Boltzmann equation in r2SCAN predicts that SrHfO3 [Pnma] has an off-diagonal fraction κ_OD/κ_L at 600 K (BTE, r2SCAN) of 28.00 %, a ratio of largest to smallest principal lattice thermal conductivity at 600 K from the phonon Boltzmann equation at the r²SCAN level of 1.02, a lowest principal lattice thermal conductivity at 600 K from the phonon Boltzmann equation with r2SCAN force constants of 2.45 W/(m K), an average frequency-normalised phonon linewidth at 600 K (Boltzmann transport, r2SCAN) of 6.20 % and a lattice thermal conductivity (κ_xx + κ_yy + κ_zz)/3 at 600 K in r2SCAN of 2.48 W/(m K).

Boltzmann equation in r2SCAN predicts that HfMoO₄ [Cmmm, no. 65] has an off-diagonal fraction κ_OD/κ_L at 600 K (BTE, r2SCAN) of 6.00 % and an average frequency-normalised phonon linewidth at 600 K (Boltzmann transport, r2SCAN) of 4.30 %.